* CdPb2As2 (space group Cmc2_1), (100)-oriented surface, film 4.5 angstroms in thickness: PBE average nearest-neighbor distance 2.737 angstrom, slab thickness between the outermost nuclei 3.896 angstrom, minimum interatomic distance 2.626 angstrom
* ordered GaTe0.5Se0.5, 2D sheet: PBE+D3(BJ) (remark: doubtful: it includes the strain energy of another functional's geometry) heat of formation -0.4 eV/atom